- CsCl-type cesium auride: optB86b-vdW a-axis lattice constant 4.219 Å; vs observed: a = 4.263 Å (CsCl type)
- MgCu2-type HfMo2: r2SCAN+rVV10 crystal cohesive energy 6.39 eV per atom
- dolerophanite (copper oxysulfate): revPBE+D3 heat of formation -0.76 eV per atom; vs observed: formation enthalpy = -223.8 kcal/mol (single crystal, 298 K)
- Ba3Tb2P4S16 [Pbcn]: PBE (remark: 4f levels left out) calculated bandgap 2.37 eV
- mullite-type BiMn2O5: HSE06 calculated bandgap 2.91 eV; vs observed: band gap = 1.2 eV (approximate value)
- gray antimony (Sb): r2SCAN0, Reuss's bound, as under hydrostatic pressure incompressibility 26 GPa; vs observed: bulk modulus = 38.2 GPa (rhombohedral)
- B3 aluminum antimonide: LDA speed of sound for longitudinal waves 4.73 km s⁻¹, shear sound velocity 2.64 km s⁻¹, Debye temperature 285 K; vs observed: longitudinal speed of sound = 4.85 km/s (298 K), transverse speed of sound = 2.84 km/s, Debye temperature = 292 K (referred to 0 K)
- B4C [Cm]: BLYP electronic contribution to the dielectric constant 6.77
- A-type praseodymium(III) oxide: PBEsol a-axis lattice constant 3.872 Å, unit cell dimension c 6.021 Å; vs observed: a = 3.86, c = 6.01 Å (D5_2 type)
- BaLa2In2Se7 [Pbam]: r2SCAN+D4 volume 27.7 Å³ per atom
- alpha-Bi2O3 [P21/c]: SCAN speed of sound for longitudinal waves 3.42 km s⁻¹, shear sound velocity 1.91 km s⁻¹, Debye temperature 246 K; vs observed: Debye temperature = 316 K (α)
- CsCl-type nickel monoaluminide: r2SCAN crystal cohesive energy 4.80 eV per atom